Simulation summary

formula, case, theory, remark, result
Si(001)-(2×1) with all other surface sites capped by H, "reaction Cl* + H* → HCl(g) (recombinative desorption) with one atom from each of two neighbouring top atoms that aren't dimerised (GeH-Cl and GeH-H), 2.36 nm² cell", transition-state theory on rev-vdW-DF2//r²SCAN+rVV10, r2SCAN+rVV10 missed its lab check on barriers; a higher saddle may lie on the way; a lower path may exist; the surface rearranged as it relaxed, "decadic logarithm of the kinetic constant for passing over the barrier, k in s⁻¹, at 400 °C 1.8; decadic logarithm of the kinetic constant for passing over the barrier, k in s⁻¹, at 600 °C 4.4; decadic logarithm of the kinetic constant for passing over the barrier, k in s⁻¹, at 800 °C 6.0; decadic logarithm of the kinetic constant for passing over the barrier, k in s⁻¹, at 1000 °C 7.1"
α-cristobalite SiO2(101) with 4.9 single silanols per nm², "reaction O-Sn(NMe2)3* + OH → O-Sn(NMe2)2(NMeCH2)* + H2O (hydrogen abstraction by a radical; following O-H* + Sn(NMe2)4 → O-Sn(NMe2)3* + HNMe2; the grafted Sn is bonded to one O of the surface), 1.63 nm² cell", transition-state theory on rev-vdW-DF2//r²SCAN+rVV10, not checked against measurements; depends on whether the radical takes a hydrogen bond; the products lie above the transition state; the surface has already gained unpaired spins, "log10 k (s⁻¹) for barrier crossing from the adsorbed state, 100 °C 6.7; log10 k (s⁻¹) for barrier crossing from the adsorbed state, 200 °C 7.9; log10 k (s⁻¹) for barrier crossing from the adsorbed state, 300 °C 8.6; log10 k (s⁻¹) for barrier crossing from the adsorbed state, 400 °C 9.2"
"H-covered Si(001)-2×1, with its top layer of Ge", "reaction H* + H* → H2(g) (recombinative desorption) at the two atoms of one dimer (Ge-H and Ge-H), 2.36 nm² cell", transition-state theory on ωB97M-V//r²SCAN+rVV10, r2SCAN+rVV10 missed its lab check on barriers, "decadic logarithm of the kinetic constant for passing over the barrier, k in s⁻¹, at 400 °C -5.3; decadic logarithm of the kinetic constant for passing over the barrier, k in s⁻¹, at 600 °C -0.9; decadic logarithm of the kinetic constant for passing over the barrier, k in s⁻¹, at 800 °C 1.8; decadic logarithm of the kinetic constant for passing over the barrier, k in s⁻¹, at 1000 °C 3.7"